Compound	Space group	Theory	Mean distance from Cd to its 12 nearest neighbours [Å]
Pd4Cd3Ag2	Immm	r²SCAN	2.883
MgCd2Y3PtCu2	Amm2	r²SCAN	3.113
MnNiZnCd$_5$	Amm2, #38	GGA-PBEsol	2.933